α-cristobalite SiO2(101) with 4.9 single silanols per nm², reaction O-Hf(NEtMe)3* + iPrOH → O-Hf(NEtMe)2(OiPr)* + HNEtMe (co-reactant's ligand exchange; following O-H* + Hf(NEtMe)4 → O-Hf(NEtMe)3* + HNEtMe; the grafted Hf is bonded to one O and one OH of the surface), 1.63 nm² cell
functional: r2SCAN+rVV10
remark: this method missed its lab check on barriers; the saddle covers only part of the step
activation energy from the adsorbed state: 0.30 eV
energy of the transition state above the separated reactants: -0.73 eV
activation energy of the reverse reaction starting from the adsorbed products: 0.41 eV
overall energy barrier including desorption (largest rise from any state to a later one): 0.67 eV